Calculated properties

Compound & Symmetry & System & Method & Volume [Å³/atom] \\
\hline
Sc$_{4}$SiO$_{8}$ & C2/m, No. 12 & - & SevenNet-l3i5 (machine-learned potential) & 11.7 \\
ZrSiC$_{2}$ & P6$_{3}$mc, No. 186 & - & TPSS & 13.4 \\
TlGeSbBr6 & P312 & - & GGA-PBEsol & 34.9 \\
layered LiMoO2 & R-3m & - & SOGGA11 & 8.5 \\
Ga$_{3}$CuAs$_{2}$Se$_{2}$ & P$\bar{4}$m2, No. 115 & under 1.5 GPa & OFR2 & 21.5 \\
niobium(IV) sulfide & R$\bar{3}$m, No. 166 & - & r2SCAN+D3(BJ) & 19.8 \\
Al$_{3}$GaN$_{3}$P & Amm2, No. 38 & under 15 GPa & GGA-PBEsol & 11.7 \\
Cd$_{2}$SeTe & I$\bar{4}$2d, No. 122 & under 1 GPa & bond-order (force field) & 29.9 \\